Calculations on IrCo5 in P-62m with r2SCAN-L yield a net moment of 1.48 μB/atom.

Calculations on orthorhombic Ir5RhCo10 in C222 with GGA-PBEsol (remark: doubtful) yield a net moment of 0.84 μB/atom.

Calculations on tetragonal TiNb2Pb in P42/mmc with HSE yield a net moment of 0.35 μB/atom.

Calculations on trigonal BaIrGeO6 in P312 with N12 yield a net moment of 0.29 μB/atom.

Calculations on trirutile Fe2TeO6 with rSCAN yield a net moment of 1.11 μB/atom.

Calculations on rhombohedral CrNbO3 in R-3c with LDA+U yield a net moment of 0.94 μB/atom.

Calculations on orthorhombic Co2Pd3Fe in Pmm2 with AM05 yield a net moment of 1.24 μB/atom.

With PBEsol+SOC, we obtain for monoclinic Sr2HfIrO6 in C2/m a net moment of 0.00 μB/atom.